Computed values

amorphous As22Se49S29
functional: r2SCAN+rVV10
remark: a learned potential made the glass
mean Born charge of As: 1.66 e
mean Born charge of S: -0.77 e
mean Born charge of Se: -0.33 e

Si₀.₅₈Zn₀.₃₃Sr₀.₀₉O₁.₅₈ glass
functional: r2SCAN+rVV10
remark: a learned potential made the glass
harmonic phonon specific heat at 500 K: 0.748 J/g·K
harmonic phonon specific heat at 600 K: 0.787 J/g·K

Hf₀.₅₃Ta₀.₂₆Si₀.₁₂Ti₀.₀₉O₂.₁₃ glass
functional: r2SCAN
remark: a learned potential made the glass
static relative permittivity: 16.402

Sn₀.₁₄Ge₀.₁₇Se₀.₆₉ glass
functional: r2SCAN+rVV10
remark: a learned potential made the glass; this method failed its lab check; its conductivities tend to be low
κAF at 600 K: 0.140 W/mK

Ge₀.₄₆As₀.₁₁Se₀.₃₁S₀.₁₂ glass
functional: r2SCAN+rVV10
remark: a learned potential made the glass; this method failed its lab check; its conductivities tend to be low
thermal conductivity (Allen-Feldman, 300 K): 0.208 W/mK
thermal diffusivity at 300 K: 0.137 mm²/s

Ge₀.₃₃Te₀.₄₇Se₀.₂ glass
functional: r2SCAN+rVV10
remark: a learned potential made the glass; this method failed its lab check; its conductivities tend to be low
κAF at 600 K: 0.131 W/mK

amorphous Ge50Sn10Te23S17
functional: r2SCAN+rVV10
remark: a learned potential made the glass; this method failed its lab check; its conductivities tend to be low
κAF at 100 K: 0.181 W/mK
κAF at 150 K: 0.194 W/mK
κAF at 200 K: 0.199 W/mK
κAF at 250 K: 0.202 W/mK
κAF at 400 K: 0.205 W/mK
κAF at 500 K: 0.206 W/mK

non-crystalline Co₀.₇₂Nb₀.₀₉Ta₀.₀₈B₀.₁₁
functional: r2SCAN
remark: a learned potential made the glass
mass density ρm: 9.673 g cm⁻³
⟨CN⟩: 12.27
avg. bond length: 2.530 angstrom
energy of formation: 0.020 eV atom⁻¹